DFT results

## cubic calcium iridium oxide Ca3IrO6 (space group Fm-3m)
r2SCAN meta-GGA results
remark: doubtful: a missing or small moment may come from starting with too little spin, or none
power reflection coefficient at 589 nm: 26.32 %
refractive index n (λ = 589 nm): 2.251
extinction coefficient at 589 nm: 1.285

## L12 Pd3Sn (space group Pm-3m)
r2SCAN meta-GGA results
power reflection coefficient at 589 nm: 68.86 %
refractive index n (λ = 589 nm): 3.047
extinction coefficient at 589 nm: 4.771
extinction coefficient at 193 nm: 1.714

## orthorhombic Au-In-Sn compound Au6InSn (space group Cmmm)
r²SCAN-L results
power reflection coefficient at 589 nm: 72.53 %
refractive index n (λ = 589 nm): 1.732
extinction coefficient at 589 nm: 4.215
refractive index n (λ = 193 nm): 1.175
extinction coefficient at 193 nm: 1.722

## cubic Ni-Pb compound Ni3Pb (space group Pm-3m), constrained to the Pd3Pb lattice
DFT (PBEsol) results
remark: doubtful
power reflection coefficient at 589 nm: 48.64 %
refractive index n (λ = 589 nm): 2.604
extinction coefficient at 589 nm: 2.700
refractive index n (λ = 193 nm): 0.925
extinction coefficient at 193 nm: 1.914

## SiSe2 (space group P-3m1)
r²SCAN+D4 results
power reflection coefficient at 589 nm: 30.10 %
refractive index n (λ = 589 nm): 3.398
extinction coefficient at 589 nm: 0.320
refractive index n (λ = 193 nm): 2.448
extinction coefficient at 193 nm: 2.702

## In5Sb3S3 (space group Pmm2), on the lattice of In5As3S3
r2SCAN meta-GGA results
power reflection coefficient at 589 nm: 31.66 %
refractive index n (λ = 589 nm): 3.524
extinction coefficient at 589 nm: 0.398
refractive index n (λ = 193 nm): 1.254
extinction coefficient at 193 nm: 2.164

## orthorhombic lanthanum nickel silicide LaNi4Si (space group Cmmm)
DFT (PBEsol) results
power reflection coefficient at 589 nm: 58.78 %
refractive index n (λ = 589 nm): 2.333
extinction coefficient at 589 nm: 3.396
refractive index n (λ = 193 nm): 1.466
extinction coefficient at 193 nm: 1.841

## cubic Ru-Co-Au compound Ru6CoAu (space group Pm-3)
r2SCAN meta-GGA results
power reflection coefficient at 589 nm: 68.16 %
refractive index n (λ = 589 nm): 2.736
refractive index n (λ = 193 nm): 0.899
extinction coefficient at 193 nm: 2.165